Calculated properties

| Crystal | Symmetry | Method | Shear modulus G [GPa] | Young's modulus E [GPa] |
|---|---|---|---|---|
| LuSiBO5 | P21/c | r²SCAN | 91 | 230 |
| Li₂O₆RbSc₃ | P6₃/mmc | r²SCAN+rVV10 | 69 | 172 |
| Zn2In2Te5 | C2 | r²SCAN+rVV10 | 18 | 46 |
| Os2As2TeSe | P21 | r²SCAN+rVV10 | 105 | 259 |